Calculated properties

r²SCAN+SOC gives monoclinic C2HCl5 (space group P21/c) a valence spin splitting of 0.00 meV, a valence spin splitting coefficient α of 0.00 eV Å, a conduction spin splitting of 0.00 meV and a conduction spin splitting coefficient α of 0.00 eV Å.
DFT-r2SCAN gives the 121Sb Mössbauer spectrum of Hf4Ni2SbAs (space group Pm) an isomer shift against InSb (Sb) of 2.45 mm/s, a quadrupole coupling (Sb) of -0.94 mm/s, a field gradient Vzz (Sb) of 2.14 ×10²¹ V/m² and a field gradient's asymmetry (Sb) of 0.07.
DFT-r2SCAN predicts that orthorhombic CaIr5Zn7 (space group Imm2) has a field gradient Vzz (Ca) of 1.30 ×10²¹ V/m², a field gradient's asymmetry (Ca) of 0.25, a quadrupole coupling size (Ca) of 1.28 MHz and a highest NQR line (Ca) of 0.273 MHz.
r²SCAN+rVV10 gives monoclinic GeTaF7 (space group P21) a quadrupole coupling size (Ta) of 2226 MHz and a highest NQR line (Ta) of 464 MHz.